DFT results

LAK on r²SCAN geometries predicts that an O atom (bonded to 3 In and 1 Ga; 3.98 Å from the defect) at interstitial H (charge -1; as a hydroxyl; nearest metals Zn at 2.2 Å, Zn at 2.4 Å, Zn at 2.5 Å, In at 3.0 Å and In at 3.1 Å) in amorphous multicomponent oxide with In, Ga and Zn cations in a mole ratio of 3:2:1 (remark: such values missed their lab check; a learned potential made the glass; the structure isn't a minimum in HSE06; it may ionize in a larger cell; metals trap two of the electrons, and in HSE06 such forms are almost never as stable as charge +1; the sign means little, as η is near 1) has an oxygen-17 quadrupolar coupling C_Q of -2.47 MHz. HSE06 on r²SCAN geometries predicts that an O atom (bonded to 3 In at 2.00 to 2.07 Å) in amorphous In-Ga-Zn oxide (In:Ga:Zn = 3:1:1) (defect-free, quenched sample 7) (remark: such values missed their lab check; a learned potential made the glass) has an oxygen-17 quadrupolar coupling C_Q of 5.55 MHz. HSE06 on r²SCAN geometries predicts that an O atom (bonded to 2 In and 1 Ga; 2.94 Å from the defect) at an O vacancy holding one H (charge -1; as H on metal; the missing O was bonded to 3 In and 1 Zn; nearest metals In at 2.0 Å, Zn at 2.4 Å, In at 2.4 Å, In at 2.5 Å and Zn at 2.9 Å) in amorphous multicomponent oxide with In, Ga and Zn cations in a mole ratio of 2:1:3 (remark: such values missed their lab check; a learned potential made the glass; metals trap two of the electrons, and in HSE06 such forms are almost never as stable as charge +1; includes a lasting rearrangement of the glass) has an oxygen-17 quadrupolar coupling C_Q of 5.51 MHz. LAK on r²SCAN geometries gives an O atom (bonded to 3 In; 2.18 Å from the defect) at interstitial H (charge -1; as a hydroxyl; nearest metals In at 2.6 Å, In at 2.7 Å, In at 2.7 Å, In at 2.9 Å and In at 3.5 Å) in amorphous-phase In2O3 (remark: such values missed their lab check; a learned potential made the glass; it may ionize in a larger cell; metals trap two of the electrons, and in HSE06 such forms are almost never as stable as charge +1; includes a lasting rearrangement of the glass) an oxygen-17 quadrupolar coupling C_Q of 4.09 MHz. HSE06 on r²SCAN geometries predicts that an O atom (bonded to 2 In and 1 Ga at 1.89 to 2.11 Å) in amorphous In-Ga oxide (In:Ga = 3:1) (defect-free, quenched sample 8) (remark: such values missed their lab check; a learned potential made the glass) has an oxygen-17 quadrupolar coupling C_Q of 4.43 MHz. LAK on r²SCAN geometries gives an O atom (bonded to 4 In; 3.93 Å from the defect) at an O vacancy holding two H (charge 0; as two H on metals; the missing O was bonded to 3 In and 1 Zn; nearest metals In at 2.2 Å, Zn at 2.2 Å, In at 2.3 Å, In at 2.5 Å and Ga at 3.2 Å) in amorphous In-Ga-Zn oxide (In:Ga:Zn = 4:1:1) (remark: such values missed their lab check; a learned potential made the glass) an oxygen-17 quadrupolar coupling C_Q of 2.11 MHz. LAK on r²SCAN geometries predicts that an O atom (bonded to 2 Ga and 1 Zn; 3.01 Å from the defect) at an O vacancy holding one H (charge -1; as H on metal; the missing O was bonded to 3 Ga; nearest metals Ga at 1.5 Å, Ga at 1.5 Å, Ga at 1.8 Å, Ga at 3.3 Å and Ga at 3.5 Å) in amorphous Ga-Zn-O with Ga:Zn = 5:1 (remark: such values missed their lab check; a learned potential made the glass; metals trap two of the electrons) has an oxygen-17 quadrupolar coupling C_Q of 5.36 MHz. LAK on r²SCAN geometries predicts that an O atom (bonded to 2 Ga and 1 Zn; 2.78 Å from the defect) at an O vacancy holding one H (charge -1; as H on metal; the missing O was bonded to 2 Ga and 1 Zn; nearest metals Ga at 1.8 Å, Ga at 1.8 Å, Zn at 2.4 Å, Zn at 3.0 Å and Zn at 3.3 Å) in amorphous Ga-Zn-O with Ga:Zn = 1:1 (remark: such values missed their lab check; a learned potential made the glass; metals trap two of the electrons) has an oxygen-17 quadrupolar coupling C_Q of 5.07 MHz.